Computed values

Cd2 Cu1 Mn1 (P4/mmm) by MACE-MPA-0 (machine-learned potential) → bulk modulus 81 GPa
C5 Ti4 V1 (R-3m) by PET-OMAD-S (machine-learned potential) → bulk modulus 264 GPa
Al3 As2 P1 (Cc) by GFN1-xTB (tight binding) → bulk modulus 69 GPa
ordered InSe0.5S0.5 (P-3m1) by PET-OMAD-S+D3(BJ) (machine-learned potential) → bulk modulus 38 GPa
Si (Ia-3) by MACE-MPA-0 (machine-learned potential) → bulk modulus 67 GPa; vs experiment: bulk modulus 117 GPa (Si-III (bc8), pressure derivative fixed at 5, compression)
Heusler Co2MnGa by DFT-LDA → bulk modulus 243 GPa
MnFe2CoGe2 (P3m1) by MACE-MPA-0 (machine-learned potential) → bulk modulus 151 GPa
Ir1 Ni1 Si4 (P4/mmm) by MACE-MPA-0 (machine-learned potential) → bulk modulus 170 GPa
Al1 As3 Ga2 (I-4m2) by DFT-LDA → bulk modulus 73 GPa
Zn4SeTe3 (P3m1) by PET-OMAD-S (machine-learned potential) → bulk modulus 51 GPa
Cr1 Mo2 N4 V1 (P-3m1) by MACE-MPA-0 (machine-learned potential) → bulk modulus 395 GPa
rocksalt BaTe (Fm-3m) by rSCAN → bulk modulus 30 GPa; vs experiment: bulk modulus 29.4 GPa (high-pressure x-ray diffraction)
Pb2ZrNbO6 (R3m) by SevenNet-l3i5 (machine-learned potential) → bulk modulus 124 GPa
MgFeF4 (Cmmm) by PET-OMat-S (machine-learned potential) → bulk modulus 92 GPa
NaScF4 (R-3m) by DFT (PBEsol) → bulk modulus 66 GPa
As2 Ga2 In1 Sb1 (P3m1) by PET-OMat-S (machine-learned potential) → bulk modulus 49 GPa
Al2 Sr1 Te4 (I422), in the unit cell of BaAl2Te4 by DFT (PBEsol) → bulk modulus 20 GPa
Fe1 Pd1 (P63/mmc) by EAM (force field) → bulk modulus 160 GPa
Ba2 Nb1 O6 Ti1 (P4/mmm) by MACE-MPA-0 (machine-learned potential) → bulk modulus 158 GPa
Cs1 O6 Y1 Zr2 (P4/mmm) by PET-OMat-S (machine-learned potential) → bulk modulus 150 GPa
C1 Hf1 N3 Zr3 (R3m) by PET-OMat-S (machine-learned potential) → bulk modulus 232 GPa
Fe3 Ni5 Pt8 (Amm2) by PET-OMat-S (machine-learned potential) → bulk modulus 195 GPa
As1 Hg2 I1 (R-3m) by PET-MAD-S 1.6 (machine-learned potential) → bulk modulus 43 GPa
Nb3Mo3CoAg (R3) by MACE-MPA-0 (machine-learned potential) → bulk modulus 185 GPa
ordered Sc0.5Al0.5N (R-3m) by PET-OMAD-S (machine-learned potential) → bulk modulus 226 GPa
Cd3 Mg4 O7 (Imm2) by SevenNet-0 (machine-learned potential) → bulk modulus 104 GPa
InAl2P3 (P3m1), on the lattice of InAl2As3 by PET-MAD-S 1.6 (machine-learned potential) → bulk modulus 50 GPa
pyrite-type RuO2 by PET-OMat-S (machine-learned potential) → bulk modulus 267 GPa; vs experiment: bulk modulus 399 GPa (cubic Pa-3)
ordered Sc0.8Al0.1In0.1N (R-3m) by PET-OMAD-S (machine-learned potential) → bulk modulus 193 GPa
As1 In3 P1 Sb1 (P3m1) by PET-OMat-S (machine-learned potential) → bulk modulus 44 GPa
Cl2 Zn1 (R-3m) by vdW-DF-C09 → bulk modulus 34 GPa; vs experiment: Cl2 Zn1 (low-pressure phase): bulk modulus 15.1 GPa
Ag1 Ca2 In1 (Amm2) by PET-MAD-S 1.6 (machine-learned potential) → bulk modulus 33 GPa